First-principles data

- B19 MoIr in Pmma: PBEsol + spin-orbit coupling superconducting gap Δ 0.14 meV, spread in the pairing gap Δ 72 %, λL 37 nm, superconducting coherence length 610 nm, Sommerfeld constant γ including the electron-phonon factor (1 + λ) 4.6 mJ/(K² mol of formula units), N_↑(EF) + N_↓(EF) 0.67 per eV per atom
- cubic Ti3TaC4 in Pm-3m, No. 221: r2SCAN superconducting gap Δ 0.068 meV, λL 44 nm, superconducting coherence length 1600 nm, Sommerfeld constant γ including the electron-phonon factor (1 + λ) 5.6 mJ/(K² mol of formula units), N_↑(EF) + N_↓(EF) 0.21 per eV per atom, ωp 5.3 eV